orthorhombic LiFeGeO₄ (space group Imma, no. 74) by r2SCAN+U -> density of states effective mass for electrons 4.3 m₀, effective density of states in the conduction band at 300 K 2.2e+20 per cm³, spacing of the two lowest conduction bands in the spin channel of the CBM 0.28 eV, valence-band hole effective mass 2.4 m₀, hole density-of-states effective mass 6.2 m₀, hole effective density of states (Nv) at 300 K 3.9e+20 per cm³
maricite sodium iron phosphate by r2SCAN+U -> density of states effective mass for electrons 33 m₀, effective density of states in the conduction band at 300 K 4.7e+21 per cm³, spacing of the two lowest conduction bands in the spin channel of the CBM 0.00 eV, valence-band hole effective mass 28 m₀, hole density-of-states effective mass 19 m₀, hole effective density of states (Nv) at 300 K 2.1e+21 per cm³
BiIr2O6 (space group P-31m) by r2SCAN -> density of states effective mass for electrons 17 m₀, effective density of states in the conduction band at 300 K 1.8e+21 per cm³, spacing of the two lowest conduction bands in the spin channel of the CBM 0.00 eV, valence-band hole effective mass 0.60 m₀, hole density-of-states effective mass 3.3 m₀, hole effective density of states (Nv) at 300 K 1.5e+20 per cm³
TlAg2CoF8 (space group P2/m) by r2SCAN+U -> density of states effective mass for electrons 26 m₀, effective density of states in the conduction band at 300 K 3.4e+21 per cm³, spacing of the two lowest conduction bands in the spin channel of the CBM 0.20 eV, valence-band hole effective mass 11 m₀, hole density-of-states effective mass 19 m₀, hole effective density of states (Nv) at 300 K 2.2e+21 per cm³
monoclinic In₄IBrCl₂ (space group P2/m, no. 10) by r2SCAN+rVV10 -> density of states effective mass for electrons 0.23 m₀, effective density of states in the conduction band at 300 K 2.8e+18 per cm³, energy separation between the two lowest conduction bands 0.24 eV, valence-band hole effective mass 0.32 m₀, hole density-of-states effective mass 0.34 m₀, hole effective density of states (Nv) at 300 K 5e+18 per cm³
monoclinic Li₃Ca₂TaO₆ (space group C2/m, no. 12) by r2SCAN -> density of states effective mass for electrons 3.3 m₀, effective density of states in the conduction band at 300 K 1.5e+20 per cm³, energy separation between the two lowest conduction bands 0.14 eV, valence-band hole effective mass 2.7 m₀, hole density-of-states effective mass 6.6 m₀, hole effective density of states (Nv) at 300 K 4.3e+20 per cm³
tetragonal Cs₂NaUOF₅ (space group I4mm, no. 107) by r2SCAN+U -> density of states effective mass for electrons 19 m₀, effective density of states in the conduction band at 300 K 2e+21 per cm³, spacing of the two lowest conduction bands in the spin channel of the CBM 0.01 eV, absolute energy difference between the majority- and minority-spin conduction band edges 0.63 eV, hole density-of-states effective mass 23 m₀, hole effective density of states (Nv) at 300 K 2.8e+21 per cm³
Bi2O2S (space group Pnnm) by r2SCAN -> density of states effective mass for electrons 0.24 m₀, effective density of states in the conduction band at 300 K 2.9e+18 per cm³, energy separation between the two lowest conduction bands 0.58 eV, valence-band hole effective mass 1.0 m₀, hole density-of-states effective mass 3.0 m₀, hole effective density of states (Nv) at 300 K 1.3e+20 per cm³